formula & symmetry & case & functional & remark & surface energy σ [J/m^2] \\
\hline
Mg$_{6}$Hf$_{9}$N$_{16}$ (110) & P-42m & - & r2SCAN meta-GGA & - & 1.38 \\
BaNi$_{5}$Ga$_{3}$ (0001) & P-6m2 & spin polarisation off & r2SCAN meta-GGA & - & 0.85 \\
AcVO$_{4}$ (010) & P2$_{1}$/c & - & r2SCAN meta-GGA & - & 0.60 \\
Zr$_{2}$Ni$_{5}$Rh (100) & Amm2 & - & r2SCAN meta-GGA & - & 2.20 \\
Zr5Al13Ge2 & C2/m & (31-1) surface & r2SCAN meta-GGA & - & 1.66 \\
Pd7B4 & P21/c & (011) surface & r2SCAN meta-GGA & - & 1.50 \\
Rh$_{2}$Pd$_{6}$ZnIn$_{7}$ (111) & Fd-3m & - & r2SCAN+rVV10 & - & 1.37 \\
CuPaO$_{4}$ (001) & I4/mcm & - & r2SCAN meta-GGA & - & 0.46 \\
Sr$_{8}$CrSn$_{7}$O$_{24}$ (001) & P-1 & - & r2SCAN meta-GGA & - & 1.28 \\
LiCa$_{6}$LaTi$_{8}$O$_{24}$ (011) & Pm & - & r2SCAN meta-GGA & - & 1.28 \\
LiPt$_{3}$Cu (0001) & P3m1 & - & r2SCAN meta-GGA & - & 0.78 \\
VSbO$_{5}$ (11-1) & C2/c & - & r2SCAN+rVV10 & may be polar & 1.08 \\
Ta3VP4 & P63/mmc & (10-14) surface & r2SCAN meta-GGA & - & 2.28 \\
Gd$_{3}$AlS$_{6}$ (221) & Cmc2$_{1}$ & - & r2SCAN meta-GGA & - & 0.62 \\
BaGa$_{2}$Se$_{4}$ (023) & Cccm & - & r2SCAN meta-GGA & may be polar & 0.41 \\
RbKSn$_{2}$ (110) & I4$_{1}$/acd & - & r2SCAN+rVV10 & - & 0.33 \\
Bi$_{2}$Cu$_{4}$Sb$_{2}$O$_{4}$S$_{5}$ (001) & I4/mmm & - & r2SCAN+rVV10 & - & 0.22 \\
AlB$_{2}$P$_{3}$ (010) & Cc & - & r2SCAN meta-GGA & - & 1.44 \\
Ru$_{2}$AlSi (101) & P4/mmm & - & r2SCAN meta-GGA & - & 2.62 \\
Li4SrO & P4/nmm & (111) surface & r2SCAN meta-GGA & - & 0.52 \\
CaSiTe$_{3}$ (0001) & R-3 & - & r2SCAN+rVV10 & - & 0.18 \\
Zr$_{2}$W$_{3}$Re (10-14) & R-3m & - & r2SCAN meta-GGA & - & 3.20 \\
GdHg$_{16}$Be$_{3}$PSe$_{19}$ (1-10) & P1 & - & r2SCAN meta-GGA & - & 0.25 \\
Ti$_{6}$Al$_{4}$N$_{3}$ (0001) & R-3m & - & r2SCAN meta-GGA & - & 1.15 \\